Computed values

Formula & Symmetry & Case & Theory & Remark & Result \\
\hline
the gas-phase protolysis Al(CH3)2Cl + (CH3)2NNH2 → Al(CH3N(CH3)NH)(CH3)Cl + CH4 & - & - & transition-state theory with Eckart tunneling on ωB97M-V//ωB97X-D3(BJ) & this method missed its lab check on rates & log10 P$_{rxn}$ (per collision, T = 100 °C, high-pressure limit) -7.8; log10 P$_{rxn}$ (per collision, T = 200 °C, high-pressure limit) -7.5; log10 P$_{rxn}$ (per collision, T = 300 °C, high-pressure limit) -7.3; log10 P$_{rxn}$ (per collision, T = 400 °C, high-pressure limit) -7.2 \\
pristine (111) facet of Ni & - & ordered monolayer of the phosphonic acid C10H6F17O3P (R-PO(OH)2 → RPO3H* + ½ H2, R = 1H,1H,2H,2H-perfluorodecyl), 1-molecule cell, 2.4 molecules/nm² & optB88-vdW on rev-vdW-DF2 geometries & not checked against measurements; noisy by about 0.05 eV & Φ$_{bare}$ 5.38 eV \\
TaN(001)/m-HfO$_2$(001)/TaN(001) stack & - & N atom (bonded to 5 Ta at 2.07 to 2.70 Å; 3.2 Å from the defect's centre; in the electrode's outer plane) at C on O's site (2.2 Å into the monoclinic HfO2(001) from the electrode's outer plane) in a stack & LAK ΔSCF on r²SCAN geometries & atoms' shifts narrowly missed their lab check; one small model of the interface; the stack has a lower, rebuilt form & N 1s CLS vs. the same atom with the defect absent -0.45 eV \\
amorphous multicomponent oxide with In, Ga and Zn cations in a mole ratio of 2:1:3 & - & Zn atom (bonded to 4 O and 1 H; to 5 O without the defect; 1.99 Å from the defect) at an O vacancy holding two H (charge 0; as two H on metals; the missing O was bonded to 3 In and 1 Zn; nearest metals In at 2.0 Å, Zn at 2.3 Å, In at 2.5 Å, In at 2.5 Å and Zn at 2.6 Å) & r²SCAN & such values missed their lab check; a learned potential made the glass & ⁶⁷Zn NMR quadrupolar coupling parameter C_Q -15.3 MHz; asymmetry parameter η of the electric field gradient tensor 0.19 \\
amorphous multicomponent oxide with In, Ga and Zn cations in a mole ratio of 3:1:2 & - & In atom (bonded to 6 O; 3.84 Å from the defect) at an O vacancy holding two H (charge +2; as one H on metal and a hydroxyl; the missing O was bonded to 1 In and 2 Zn; nearest metals Zn at 1.9 Å, Zn at 2.0 Å, In at 2.1 Å, In at 3.3 Å and Ga at 3.4 Å) & r²SCAN & not checked against measurements; a learned potential made the glass; without the cell's charged background, about 0.2 eV higher per unit of positive charge; with the core hole its sign may differ & initial-state In 1s core-level binding energy shift relative to the In average in the defect-free film -0.26 eV; initial-state contribution to the In 1s binding energy shift, referenced to the same atom with no defect present -0.02 eV \\
aqueous conversion of [Bi(C4H5O6)(H2O)7]²⁺ (square antiprismatic, singlet, ligand bound by 1 carboxyl O, protonated at alcohol O ×2 and carboxyl O) to [Bi(C4H5O6)(H2O)5]²⁺ (pentagonal bipyramidal, singlet, ligand bound by 1 alcohol OH and 1 carboxyl O, protonated at alcohol O, carboxyl O and coordinated alcohol O) & - & balanced by liquid water; ligand, in any protonation state: L-tartrate & LC-ωPBE-D3(BJ)/SMD//B3LYP-D4 with no outer waters & not checked against measurements & standard-state Gibbs free energy change (25 °C) 0.3 kJ/mol \\
H-covered Ge(001)-2×1 & - & reaction GeCl2(g) + H* → GeHCl2* (insertion in a surface bond) at a surface Sn atom next to Ge, 2.56 nm² cell & r²SCAN+rVV10 & - & zero-point correction to E$_a$ from the adsorbed state -0.02 eV; zero-point correction to E$_{TS}$, with the separated reactants as the zero of energy 0.01 eV; zero-point correction to E$_{ads}$ before reaction 0.03 eV; zero-point vibrational energy (ZPVE) correction to the reaction energy of the product relative to the separated reactants 0.07 eV \\
baddeleyite-type hafnia & - & Al$_{\mathrm{Hf}}$–Ti$_{\mathrm{Hf}}$ complex, in the q = -1 charge state & r²SCAN & - & atoms-in-molecules (AIM) charge of one hafnium atom 4.5 Å from the defect's center 2.64 e; atoms-in-molecules (AIM) charge of one hafnium atom 5.2 Å from the defect's center 2.64 e \\
amorphous In-Ga-Zn oxide (In:Ga:Zn = 1:2:1) & - & O atom (bonded to 3 In and 1 Zn; 3.13 Å from the defect) at an O vacancy with one H 3.3 Å away (charge -1; as H on metal; the missing O was bonded to 2 Ga and 1 Zn; the metals nearest to the vacant site are In at 1.5 Å, Ga at 1.8 Å, Zn at 2.1 Å, In at 3.2 Å and Ga at 3.3 Å) & r²SCAN & such values missed their lab check; a learned potential made the glass; metals trap two of the electrons, and in HSE06 such forms are almost never as stable as charge +1 & ¹⁷O QCC (C_Q) 3.90 MHz; asymmetry parameter η of the electric field gradient tensor 0.63 \\
amorphous multicomponent oxide with In, Ga and Zn cations in a mole ratio of 4:1:1 & - & Ga atom (bonded to 4 O; to 5 O without the defect; 2.95 Å from the defect) at an O vacancy with one H 4.2 Å away (charge -1; as H on metal; the missing O was bonded to 1 In and 2 Ga; the metals nearest to the vacant site are Zn at 1.7 Å, In at 1.8 Å, In at 2.3 Å, In at 2.4 Å and Ga at 3.5 Å) & HSE06 on r²SCAN geometries & such values missed their lab check; a learned potential made the glass; metals trap two of the electrons, and in HSE06 such forms are almost never as stable as charge +1 & quadrupole interaction constant C_Q of the ⁷¹Ga nucleus 23.3 MHz \\
hexagonal La2O3 & P-3m1 & Hf on La's site next to a vacancy of O, in its lowest form at each charge & HSE06 & not checked against measurements & (+2/+3) level relative to the valence band maximum 4.02 eV \\
germanium vacancy (V_Ge) in the vicinity of the Ge(001)-HfO$_2$ interface & - & in Ge, d = 7.5 Å from interface 1 (top Ge(001) face/HfO$_2$), site CN = 4 (Ge) & HSE06 & one site in one model; not converged with the cell's size; this method missed its lab check & energy of the -1/-2 charge transition level above the valence-band maximum of germanium 0.23 eV; depth of the (-1/-2) transition level below the Ge conduction band edge 0.44 eV; -1/-2 CTL referenced to the VBM of amorphous HfO$_2$ 2.02 eV; (-1/-2) charge transition level below the CBM of amorphous HfO$_2$ 3.53 eV \\
amorphous GeS$_2$ network & - & reaction Ge-S + NH3 → Ge-NH2 + H-S of one molecule with one Ge-S bond, one site chosen for a low-lying TS, d(Ge–S) = 2.15 Å, ∠Ge–S–Ge = 105°, 3 S on the attacked Ge, 2 Ge on the leaving S & rev-vdW-DF2 on r²SCAN+rVV10 geometries & not checked against measurements; a learned potential made the glass & encounter complex energy relative to the infinitely separated molecule and glass -1.73 eV \\
ligand-exchange pathway from GeH$_4$ + Al(CH$_3$)$_2$Cl to GeH$_3$Cl + AlH(CH$_3$)$_2$ in the gas phase & - & - & ωB97M-V//ωB97X-D3(BJ) & not checked against measurements & enthalpy of reaction at 298 K 106.9 kJ/mol; reaction Gibbs free energy (T = 100 °C, p = 1 bar) 101.4 kJ/mol; reaction Gibbs free energy (T = 200 °C, p = 1 bar) 99.9 kJ/mol; reaction Gibbs free energy (T = 300 °C, p = 1 bar) 98.2 kJ/mol; reaction Gibbs free energy (T = 400 °C, p = 1 bar) 96.6 kJ/mol \\
interstitial C near SiO$_2$ on the (0001)/(000-1) faces of 4H-SiC, model 3 & - & 4.8 Å into a-SiO$_2$ from interface 1 (Si-face 4H-SiC(0001)/SiO$_2$), coordinated by 1 O and 1 Si in charge state +2, by 1 O and 2 Si in charge state -2 & HSE06 & one site in one model; one charge is only metastable; a lower electronic state wasn't relaxed; includes a wider rearrangement of the stack; not converged with the cell's size; its depth differs with its charge; this method missed its lab check & optical transition level for charge -2 → -1 above E$_V$ of 4H-SiC 3.51 eV; structural relaxation energy after vertical charging, q = -2 to q = -1 0.53 eV; mass-weighted displacement ΔQ between charge states -1 and -2 1.5 amu^½ Å \\
a-Ga-Zn-O (cation ratio Ga:Zn = 1:1) & - & Zn atom (bonded to 4 O; 3.43 Å from the defect) at interstitial H (charge -1; as H on metal; nearest metals Zn at 1.6 Å, Zn at 1.7 Å, Ga at 2.8 Å, Ga at 3.3 Å and Zn at 3.4 Å) & r²SCAN & not checked against measurements; a learned potential made the glass; usually not the lowest form at this charge; includes a lasting rearrangement of the glass; without the cell's charged background, about 0.2 eV higher per unit of positive charge; with the core hole its sign may differ & initial-state Zn 1s core-level binding energy shift relative to the Zn average in the defect-free film -0.30 eV; initial-state contribution to the Zn 1s binding energy shift, referenced to the same atom with no defect present -0.15 eV \\
(010)-oriented YF$_3$ surface & - & ligand transfer F* + HCl → Cl* + HF, which hands Cl to a top Y atom (originally bonded to 8 F), 1.66 nm² surface cell & RPBE//r²SCAN+rVV10 & r2SCAN+rVV10 missed its lab check on barriers; a lower path may exist; a more strongly bound state lies off this path & overall energy barrier, desorption included (largest energy rise from any state to any later state) 0.56 eV \\
bare AlN(10-10) & - & ordered monolayer of the alcohol C4H10O (R-OH → RO* + H*, R = butyl, H* on a surface anion), 3.24 molecules per nm², 1 per cell & optB88-vdW on rev-vdW-DF2 geometries & this kind of calculation missed its lab check; such changes were mostly too negative & WF shift vs. uncoated substrate (flat-band vacuum-level step) -0.34 eV \\
[Ce(C$_2$H$_4$O$_7$P$_2$)(H$_2$O)$_4$]- (solvent: water) & - & roughly pentagonal bipyramidal, doublet, ligand bound by 3 phosphoryl O, protonated at alcohol O; ligand, in any protonation state: 1-hydroxyethane-1,1-diphosphonate & B3LYP-D4/C-PCM with no outer waters & - & largest harmonic vibrational wave number ν̃ 3835 cm⁻¹ \\
bismuth at the coincidence-lattice interface between the (110) face of Mo and the (001) face of TiN & - & Γ = 1/0.84 atoms/nm², 12:10 interface supercell, twisted by 26.2°, TiN lattice strained -1.9% and -4.1% & r²SCAN & not checked against measurements; an idealized interface, with no sites tried inside the TiN & lowest segregation energy, referenced to a substitutional site in bulk Mo (negative values favour segregation) -1.21 eV \\
Al2O3 & R-3c & cleavage through a sheet of interstitial H in the (01-12) plane, corundum-type structure, 2.05 H per nm² or 1 per 2 primitive cells of the plane, neutral cell, cut between atomic planes 1.35 Å apart, with O outermost on both sides & PBEsol on rescaled r²SCAN geometries & not checked against measurements & change in the work of rigid separation from the pure host value, per hydrogen atom -1.12 eV; critical stress σ$_c$ for rigid cleavage, estimated at the r²SCAN peak-stress opening 37.4 GPa; relative shift of the maximum traction from the pure-crystal value, estimated at the opening of maximum traction in r2SCAN -7.0 % \\
bare Si$_{0.5}$Ge$_{0.5}$(100) in the p(2×2) buckled-dimer reconstruction & - & Xe atom (no bond to the surface) of reacted XeF2 (split into Xe (with no bond to the surface) and 2 × F (on Si)), adsorption density 0.82 nm⁻² & r²SCAN ΔSCF on r²SCAN+rVV10 geometries & not checked against measurements; one random arrangement of the alloy; other products may be lower & ΔBE(Xe 3d5/2) vs. gas-phase XeF$_2$ (reference Xe bonded to 2 F) -4.35 eV; initial-state term of ΔE$_B$(Xe 3d5/2) relative to Xe attached to 2 F in XeF$_2$ gas -2.66 eV; Xe 3d5/2 final-state shift (screening part only) vs. Xe bonded to 2 F in XeF$_2$(g) -1.69 eV \\
gas-phase proton-transfer reaction MoOCl$_3$ + H$_2$O$_2$ → MoO(OOH)Cl$_2$ + HCl & - & - & ωB97M-V//ωB97X-D3(BJ) & this method missed its lab check on transition metals' reaction enthalpies & enthalpy of reaction at 298 K -19.4 kJ/mol; reaction Gibbs free energy (T = 100 °C, p = 1 bar) -7.2 kJ/mol; reaction Gibbs free energy (T = 200 °C, p = 1 bar) -4.5 kJ/mol; reaction Gibbs free energy (T = 300 °C, p = 1 bar) -2.0 kJ/mol; reaction Gibbs free energy (T = 400 °C, p = 1 bar) 0.3 kJ/mol \\
α-cristobalite SiO2(101) with 4.9 single silanols per nm² & - & etch step (*O)Si(CH3)3 + HF(g) + H2O(g) → *OH + H2O(g) + SiF(CH3)3(g) (HF breaking the last Si-O back bond, with H2O as the proton's relay), 1.63 nm² cell & r²SCAN+rVV10 & not checked against measurements & total binding energy of the two coadsorbed reactants relative to the free molecules and surface (negative if bound) -1.50 eV; reaction energy ΔE$_r$ (free reactants → free products) -0.16 eV; adsorbed product complex energy with respect to the isolated reactants -1.37 eV; desorption energy E$_{des}$ of both gas-phase products 1.20 eV \\
a-In-Zn-O (cation ratio In:Zn = 1:2) & - & H on metal at an O vacancy holding two H (charge +2) & r²SCAN & such values missed their lab check, which had only other elements; a learned potential made the glass & mean magnitude of the ²H quadrupolar coupling constant C_Q over 7 sites 0.045 MHz; smallest ²H NMR quadrupolar coupling magnitude C_Q in a set of 7 sites 0.031 MHz; upper end of the range of ²H C_Q magnitudes at 7 sites 0.058 MHz; 1σ dispersion in the magnitude of C_Q (e²qQ/h) for ²H over 7 sites 0.009 MHz \\
β-ZrF4(100) & - & ligand transfer F* + HCOOH → HCOO* + HF, which hands HCOO to a top Zr atom (originally bonded to 6 F), 1.54 nm² cell & HSE06-D3(BJ)//r²SCAN+rVV10 & not checked against measurements; the product has a lower form & reaction energy ΔE = E(separated products) − E(separated reactants) 0.49 eV; E$_{des}$ of the gaseous product 0.65 eV \\
cubic yttria & Ia-3 & Ni diffusing interstitially, path: the lowest for long-range travel, charge +2 & PBEsol & not checked against measurements & barrier height for migration 1.16 eV; pressure derivative of the migration barrier, dE_m/dP 2.4 Å³ \\
amorphous Ga2O3 & - & Ga atom (neighbours O at 1.81, 1.85, 1.87 and 1.88 Å; nearest metal Ga at 2.81 Å; 2.11 Å from the defect) at an O vacancy (charge +2; the missing O was bonded to 3 Ga; nearest metals Ga at 2.1 Å, Ga at 2.2 Å, Ga at 3.0 Å, Ga at 3.1 Å and Ga at 3.3 Å) & LAK on r²SCAN geometries & such values missed their lab check; a learned potential made the glass & quadrupole interaction constant C_Q of the ⁷¹Ga nucleus -17.1 MHz; asymmetry parameter η of the electric field gradient tensor 0.83 \\
YAG (YAG) & - & point defect Rh$_{\mathrm{Y}}$ & r²SCAN & the spin is unsure & no. of unpaired electrons for defect charge +2 0.0; no. of unpaired electrons for defect charge +1 1; no. of unpaired electrons for defect charge 0 2; no. of unpaired electrons for defect charge -1 3; no. of unpaired electrons for defect charge -2 0.0; μ_Rh in the PAW sphere at defect charge state q = +1 0.71 Bohr magnetons \\
argon at the [1-10] tilt Σ3 (111) symmetric coincidence-site-lattice grain boundary in BCC Mo & - & area per solute atom of 0.69 nm² & PBEsol & only its sign in r2SCAN was checked against measurements & change in ideal work of separation per segregant atom, Rice-Wang thermodynamic model, segregant remaining at its as-fractured site (negative if embrittling) -4.44 eV \\
Al(CH$_3$)$_2$ClF* dissociation into Al(CH$_3$)ClF* and CH$_3$* on the Al/Ru-terminated RuAl(110) surface & - & - & harmonic transition-state theory on optB88-vdW//rev-vdW-DF2 & the same calculation in rev-vdW-DF2 missed its lab check on barriers; an adsorbate has partly split; the barrier may be too low, as DFT didn't follow the whole path & log10 of the forward rate constant in s⁻¹ at 200 °C 11.1; log10 of the forward rate constant in s⁻¹ at 300 °C 11.5; log10 of the forward rate constant in s⁻¹ at 400 °C 11.7 \\
rutile titanium dioxide & - & Mg$_{\mathrm{Ti}}$–H$_{\mathrm{i}}$ complex, charge 0, spin 1/2, about C1 symmetry, nucleus: O with 3 Ti at 1.93 to 1.99 Å, 2.72 Å from the atom with the most spin & r²SCAN on HSE06 geometries & this charge is never the stable one; in a test radical the isotropic part was over 25% off the all-electron value & ¹⁷O isotropic hyperfine coupling constant -9.64 MHz; uniaxial hyperfine constant b of the oxygen-17 nucleus (A∥ = a + 2b) -6.90 MHz \\